DFT-PBE gives C14 V2Zr a density of 6.46 g/cm³, a cohesive energy of 5.63 eV/atom and a states at Fermi level of 1.72 per eV per atom. Experiment gives V2Zr (Fd-3m) a density of 6.4 g/cm³. DFT-PBE gives GeIrY in P63/mmc, #194 a density of 10.00 g/cm³, an energy above competing phases of 96 meV/atom, a cohesive energy of 5.92 eV/atom and a states at Fermi level of 0.57 per eV per atom. DFT (r2SCAN) predicts that Cl2TeV2 in P63/mmc, #194 has a density of 4.28 g/cm³, an energy above competing phases of 98 meV/atom and a cohesive energy of 4.03 eV/atom. DFT-PBE predicts that Li7Si3 in C2/m, #12 has a density of 1.48 g/cm³, an energy above competing phases of 0 meV/atom, a cohesive energy of 2.76 eV/atom and a states at Fermi level of 0.14 per eV per atom. DFT (r2SCAN) predicts that Ge3NaP3 in Pmc21, #26 has a density of 3.48 g/cm³, an energy above competing phases of -20 meV/atom and a cohesive energy of 3.49 eV/atom. DFT (r2SCAN) gives HISr in P4/nmm, #129 a density of 4.36 g/cm³, an energy above competing phases of -41 meV/atom and a cohesive energy of 3.16 eV/atom. Experiment gives it a density of 4.43 g/cm³ (PbClF type, 298 K). r2SCAN+rVV10 predicts that AgCd2S4Tl in Pc, #7 has a density of 5.49 g/cm³, an energy above competing phases of 19 meV/atom and a cohesive energy of 3.05 eV/atom. DFT (r2SCAN) gives RhIrPt in P4mm a density of 18.85 g/cm³, an energy above competing phases of -7 meV/atom, a cohesive energy of 6.11 eV/atom and a states at Fermi level of 1.17 per eV per atom. DFT (r2SCAN) gives Ba2F6HfO in C2/c, #15 a density of 6.41 g/cm³ and a cohesive energy of 5.86 eV/atom. DFT (r2SCAN) predicts that CoS4TiV in Cm, #8 has a density of 4.12 g/cm³, an energy above competing phases of 41 meV/atom, a cohesive energy of 4.86 eV/atom and a states at Fermi level of 0.16 per eV per atom. DFT-PBE predicts that AsPd5 in C2/m, #12 has a density of 10.86 g/cm³, an energy above competing phases of -28 meV/atom, a cohesive energy of 3.85 eV/atom and a states at Fermi level of 0.56 per eV per atom. Experiment gives AsPd5 (monoclinic) a density of 11.37 g/cm³ (single crystal, calculated from X-ray cell, X-ray diffraction). DFT (r2SCAN) predicts that SrNi(CN)2 in I41/amd has a density of 3.46 g/cm³, an energy above competing phases of 502 meV/atom and a cohesive energy of 5.36 eV/atom.